rev-vdW-DF2 gives hexagonal TaWMo$_2$Se$_8$ (P$\bar{6}$m2, no. 187) a density of states N(E) averaged over approximately E$_F$ ± 0.4 eV of 0.231 states/eV per atom.

r2SCAN+D3(BJ)-ATM gives monoclinic Hf$_4$S$_3$Se$_3$Te$_2$ (Cm, no. 8) (remark: doubtful) a density of states N(E) averaged over approximately E$_F$ ± 0.4 eV of 0.148 states/eV per atom.